r²SCAN predicts that Hf$_4$CN$_3$ [Pm$\bar{3}$m] (-0.5% biaxial strain in the (001) plane) has an electronic density of states near the Fermi level (within about 0.2 eV) of 0.256 states/eV per atom, a strain energy per atom of 1.339 meV/atom and a half-trace of the in-plane stress tensor (compression negative) of -3.474 GPa.
PBE+SOC gives AlCaCuAs$_2$ [Pmmm] an electronic density of states near the Fermi level (within about 0.2 eV) of 0.354 states/eV per atom.
GGA-PBE gives Bi$_2$In$_2$LaAs [P$\bar{6}$m2] (at 1 GPa) (remark: doubtful) an electronic density of states near the Fermi level (within about 0.2 eV) of 0.133 states/eV per atom.
optB88-vdW gives Cs [Im-3m] (-2.4% uniaxial strain along [001], other dimensions held) an electronic density of states near the Fermi level (within about 0.2 eV) of 1.304 states/eV per atom and an average electron speed at the Fermi level of 5.413 10⁵ m/s.
TPSS gives VSi$_2$ [I4/mmm] an electronic density of states near the Fermi level (within about 0.2 eV) of 0.397 states/eV per atom, an average electron speed at the Fermi level of 5.089 10⁵ m/s and a relative energy vs. the P6422 polymorph of 68.00 meV/atom.
GGA-PBEsol predicts that MoZrN$_2$ [P$\bar{6}$m2] (+3% shear strain between [1-100] and [11-20]) has an electronic density of states near the Fermi level (within about 0.2 eV) of 0.529 states/eV per atom, a strain energy per atom of 4.410 meV/atom and a shear stress σ$_s$ of 4.386 GPa.
BLYP predicts that TaZrNbSe$_6$ [P3m1] has an electronic density of states near the Fermi level (within about 0.2 eV) of 0.394 states/eV per atom.
r²SCAN+SOC predicts that W$_7$Ti [Cmmm] has an electronic density of states near the Fermi level (within about 0.2 eV) of 0.524 states/eV per atom.
r²SCAN predicts that Nb$_2$C [P$\bar{3}$m1] (+0.8% biaxial strain in the (0001) plane) has an electronic density of states near the Fermi level (within about 0.2 eV) of 0.349 states/eV per atom.
r²SCAN+rVV10 gives Sn [P6$_3$/mmc] an electronic density of states near the Fermi level (within about 0.2 eV) of 0.025 states/eV per atom.
r²SCAN predicts that PtO$_2$ [Fm$\bar{3}$m] (remark: doubtful) has an electronic density of states near the Fermi level (within about 0.2 eV) of 0.520 states/eV per atom.
GGA-PBEsol gives Al$_5$Ag$_3$ [Amm2] (+1.5% uniaxial strain along [001]) an electronic density of states near the Fermi level (within about 0.2 eV) of 0.342 states/eV per atom and a stress along the uniaxial loading direction (positive for tension) of 0.995 GPa.
optB88-vdW gives TaVGe$_2$ [R$\bar{3}$m] (on the lattice of VTaSi2) an electronic density of states near the Fermi level (within about 0.2 eV) of 0.873 states/eV per atom and an average electron speed at the Fermi level of 3.027 10⁵ m/s.
GGA-PBEsol predicts that CoGe [P6$_3$/mmc] has an electronic density of states near the Fermi level (within about 0.2 eV) of 0.553 states/eV per atom, an average electron speed at the Fermi level of 4.998 10⁵ m/s, an isotropic shear modulus μ (Hill approximation) of 54.02 GPa, a VRH Young's modulus of 147.0 GPa and a relative energy vs. the P213 polymorph of 72.32 meV/atom.
r²SCAN+D3(BJ) gives NbHfSe$_4$ [P2/m] (at 3 GPa) an electronic density of states near the Fermi level (within about 0.2 eV) of 0.388 states/eV per atom.
r²SCAN predicts that Ni$_2$Th [P6/mmm] (on the lattice of ThCu2) has an electronic density of states near the Fermi level (within about 0.2 eV) of 1.171 states/eV per atom, an average electron speed at the Fermi level of 2.758 10⁵ m/s and a maximum site-projected spin moment of 0.000 μB.
SCAN predicts that AlNi [P2$_1$3] (on the lattice of PtAl) has an electronic density of states near the Fermi level (within about 0.2 eV) of 0.350 states/eV per atom.
GGA-PBEsol gives gamma′-NiFe$_3$N an electronic density of states near the Fermi level (within about 0.2 eV) of 1.072 states/eV per atom, a spin polarisation of the electronic states near the Fermi level of -45.76 % and a maximum site-projected spin moment of 2.095 μB.
GGA-PBE gives PtWTa$_2$Si$_4$ [Pm] an electronic density of states near the Fermi level (within about 0.2 eV) of 0.586 states/eV per atom.
GGA-PBE predicts that AuH [P63mc] has an electronic density of states near the Fermi level (within about 0.2 eV) of 0.098 states/eV per atom.
r²SCAN predicts that CoNiSi4 [P4/mmm] has an electronic density of states near the Fermi level (within about 0.2 eV) of 0.180 states/eV per atom.
GGA-PBE predicts that SnAu$_5$ [R32] (+0.75% biaxial strain in the (0001) plane) has an electronic density of states near the Fermi level (within about 0.2 eV) of 0.288 states/eV per atom.
GGA-PBEsol gives TaMoCSn [Pmm2] an electronic density of states near the Fermi level (within about 0.2 eV) of 0.508 states/eV per atom and an average electron speed at the Fermi level of 3.716 10⁵ m/s.
PW91 predicts that AgLi$_3$ [I4/mmm] has an electronic density of states near the Fermi level (within about 0.2 eV) of 0.371 states/eV per atom.